PBE run on BaHI (space group P4/nmm), +3.38% shear strain between [100] and [001] finished: electron effective mass = 0.46 electron masses
PBEsol run on ordered Zr0.25Ti0.75Si2 (space group Amm2), +0.75% uniaxial strain along [100] finished: volume = 14.6 Å³ per atom